Simulation summary

We ran r2SCAN on Li2SnTeO6 (space group Pnn2, #34) and found that its calculated density is 5.41 g/cm^3, its formation energy ΔE_cp relative to the most competing phases is -10 meV per atom and its atomisation energy per atom is 4.32 eV/atom. We ran r2SCAN on Ba5Ga2Bi (space group I4/mcm) and found that its calculated density is 5.17 g/cm^3, its formation energy ΔE_cp relative to the most competing phases is -6 meV per atom, its atomisation energy per atom is 2.91 eV/atom and its DOS at the Fermi level is 0.45 per eV per atom. When Ga3O3(AsO4) (space group R3m, #160) is calculated with r2SCAN, the calculated density is 5.18 g/cm^3, the formation energy ΔE_cp relative to the most competing phases is 16 meV per atom and the atomisation energy per atom is 4.68 eV/atom. We ran r²SCAN+rVV10 on ScSbS3 (space group Pnma, #62) and found that its calculated density is 3.80 g/cm^3, its formation energy ΔE_cp relative to the most competing phases is 1 meV per atom and its atomisation energy per atom is 4.51 eV/atom. We ran r2SCAN on CaNiSi2O6 (space group C2/c, #15) and found that its calculated density is 3.82 g/cm^3, its formation energy ΔE_cp relative to the most competing phases is -10 meV per atom and its atomisation energy per atom is 6.10 eV/atom. Experiment gives NaTaO3 (perovskite type, Pnma) a density of 7.119 g/cm³ (X-ray cell volume). We ran r2SCAN on tetragonal NaTaO3 (space group P4/mbm) and found that its calculated density is 7.05 g/cm^3, its formation energy ΔE_cp relative to the most competing phases is 8 meV per atom and its atomisation energy per atom is 6.40 eV/atom. When La2Si3O9 (space group P-1) is calculated with r²SCAN+rVV10, the calculated density is 4.04 g/cm^3, the formation energy ΔE_cp relative to the most competing phases is 156 meV per atom and the atomisation energy per atom is 6.73 eV/atom. We ran r2SCAN on intermetallic Tm2CdIn5 (space group P4/mmm, #123) and found that its calculated density is 9.05 g/cm^3, its formation energy ΔE_cp relative to the most competing phases is -2 meV per atom and its DOS at the Fermi level is 0.37 per eV per atom. When intermetallic Nb3Mo2Ru (space group Cmmm, #65) is calculated with r2SCAN, the calculated density is 9.66 g/cm^3, the formation energy ΔE_cp relative to the most competing phases is 3 meV per atom, the atomisation energy per atom is 6.36 eV/atom and the DOS at the Fermi level is 0.57 per eV per atom. We ran r2SCAN on terbium aluminum germanide (Tb2Al3Ge4) (space group Cmce, #64) and found that its calculated density is 6.62 g/cm^3, its formation energy ΔE_cp relative to the most competing phases is 56 meV per atom and its DOS at the Fermi level is 0.23 per eV per atom. When intermetallic LuPtSn (space group P-62m, #189) is calculated with r2SCAN, the calculated density is 13.01 g/cm^3, the formation energy ΔE_cp relative to the most competing phases is -137 meV per atom, the atomisation energy per atom is 5.55 eV/atom and the DOS at the Fermi level is 0.29 per eV per atom. We ran r2SCAN on ScZr4Te8 (space group R-3m) and found that its calculated density is 6.11 g/cm^3, its formation energy ΔE_cp relative to the most competing phases is 24 meV per atom, its atomisation energy per atom is 4.58 eV/atom and its DOS at the Fermi level is 0.48 per eV per atom. We ran r2SCAN on LaNi4In6 (space group I-42m) and found that its calculated density is 8.20 g/cm^3, its formation energy ΔE_cp relative to the most competing phases is 2 meV per atom, its atomisation energy per atom is 3.70 eV/atom and its DOS at the Fermi level is 0.32 per eV per atom. When magnesium ruthenium oxide (MgRu2O6) (space group P42/mnm, #136) is calculated with r2SCAN, the calculated density is 5.60 g/cm^3, the formation energy ΔE_cp relative to the most competing phases is -67 meV per atom and the atomisation energy per atom is 5.01 eV/atom. We ran r2SCAN on lead nickel indium oxide (PbNi2InO6) (space group R3, #146) and found that its calculated density is 8.02 g/cm^3, its formation energy ΔE_cp relative to the most competing phases is 44 meV per atom, its atomisation energy per atom is 4.39 eV/atom and its DOS at the Fermi level is 0.17 per eV per atom. In experiments on PbO (Pbcm), the density is 9.641 g/cm³ (massicot (β), X-ray density) and the cohesive energy is 3.4134 eV per atom (yellow, 0 K). We ran r²SCAN+rVV10 on β-PbO (space group Pbcm) and found that its calculated density is 9.64 g/cm^3, its formation energy ΔE_cp relative to the most competing phases is -193 meV per atom and its atomisation energy per atom is 4.24 eV/atom. We ran r²SCAN+rVV10 on magnesium mercury selenide (MgHgSe2) (space group Pmn21, #31) and found that its calculated density is 5.79 g/cm^3, its formation energy ΔE_cp relative to the most competing phases is 35 meV per atom and its atomisation energy per atom is 2.82 eV/atom. When strontium yttrium oxide (Sr5YO6) (space group C2/m, #12) is calculated with r2SCAN, the calculated density is 5.25 g/cm^3, the formation energy ΔE_cp relative to the most competing phases is 59 meV per atom, the atomisation energy per atom is 5.49 eV/atom and the DOS at the Fermi level is 0.16 per eV per atom. We ran r2SCAN on Li2Cu5Zn5 (space group C2/m) and found that its calculated density is 7.29 g/cm^3, its formation energy ΔE_cp relative to the most competing phases is 43 meV per atom, its atomisation energy per atom is 2.60 eV/atom and its DOS at the Fermi level is 0.26 per eV per atom. We ran r2SCAN on intermetallic Sr2Pd2Au15 (space group R-3m, #166) and found that its calculated density is 14.90 g/cm^3, its formation energy ΔE_cp relative to the most competing phases is 24 meV per atom, its atomisation energy per atom is 3.61 eV/atom and its DOS at the Fermi level is 0.30 per eV per atom. We ran r²SCAN+rVV10 on silver bismuth telluride (Ag3BiTe4) (space group C2/m, #12) and found that its calculated density is 7.96 g/cm^3, its formation energy ΔE_cp relative to the most competing phases is 42 meV per atom, its atomisation energy per atom is 2.85 eV/atom and its DOS at the Fermi level is 0.38 per eV per atom. We ran r2SCAN on intermetallic TaMn3 (space group P3m1, #156) and found that its calculated density is 10.23 g/cm^3, its formation energy ΔE_cp relative to the most competing phases is 22 meV per atom, its atomisation energy per atom is 4.45 eV/atom and its DOS at the Fermi level is 0.62 per eV per atom. When hafnium indium carbide (Hf4InC2) (space group Cmcm, #63) is calculated with r2SCAN, the calculated density is 12.17 g/cm^3, the formation energy ΔE_cp relative to the most competing phases is 112 meV per atom, the atomisation energy per atom is 6.84 eV/atom and the DOS at the Fermi level is 0.41 per eV per atom. We ran r2SCAN on intermetallic ScIn (space group P4/mmm, #123) and found that its calculated density is 5.96 g/cm^3, its formation energy ΔE_cp relative to the most competing phases is -62 meV per atom, its atomisation energy per atom is 3.77 eV/atom and its DOS at the Fermi level is 0.54 per eV per atom. When tungsten germanide (W3Ge4) (space group I4/mmm, #139) is calculated with r2SCAN, the calculated density is 13.20 g/cm^3, the formation energy ΔE_cp relative to the most competing phases is 120 meV per atom, the atomisation energy per atom is 5.51 eV/atom and the DOS at the Fermi level is 0.19 per eV per atom. When vanadium cobalt germanide (VCoGe) (space group F-43m, #216) is calculated with r2SCAN, the calculated density is 7.41 g/cm^3, the formation energy ΔE_cp relative to the most competing phases is -95 meV per atom and the atomisation energy per atom is 4.80 eV/atom. When intermetallic Ag4Zn3 (space group I4/mmm, #139) is calculated with r2SCAN, the calculated density is 9.39 g/cm^3, the formation energy ΔE_cp relative to the most competing phases is 21 meV per atom and the DOS at the Fermi level is 0.26 per eV per atom. When barium lanthanum oxide (Ba2LaO3) (space group Immm, #71) is calculated with r2SCAN, the calculated density is 6.53 g/cm^3, the formation energy ΔE_cp relative to the most competing phases is 60 meV per atom, the atomisation energy per atom is 5.62 eV/atom and the DOS at the Fermi level is 0.27 per eV per atom. We ran r2SCAN on SrLaNiRuO6 (space group Pc) and found that its calculated density is 6.62 g/cm^3, its formation energy ΔE_cp relative to the most competing phases is -26 meV per atom and its atomisation energy per atom is 5.69 eV/atom. We ran r²SCAN+rVV10 on In4Sb3As (space group I-42m, #121) and found that its calculated density is 5.67 g/cm^3, its formation energy ΔE_cp relative to the most competing phases is 8 meV per atom, its atomisation energy per atom is 2.99 eV/atom and its DOS at the Fermi level is 0.00 per eV per atom. When intermetallic Mg7Zn2 (space group C2/m, #12) (no spin) is calculated with r2SCAN, the calculated density is 2.73 g/cm^3, the atomisation energy per atom is 1.67 eV/atom and the DOS at the Fermi level is 0.342 per eV per atom. When Ca3Pd2 (space group I4/mmm) is calculated with r²SCAN+rVV10, the calculated density is 4.38 g/cm^3, the formation energy ΔE_cp relative to the most competing phases is 63 meV per atom, the atomisation energy per atom is 3.64 eV/atom and the DOS at the Fermi level is 0.39 per eV per atom.